DFT results

- C10H18Br2N4Te2Sn in P-1: GAM (remark: doubtful) directionally averaged hole effective mass (harmonic mean) 4.149 m0
- C22H12S4 in P-1, P = 4 GPa: MS0 (remark: doubtful) directionally averaged hole effective mass (harmonic mean) 3.166 m0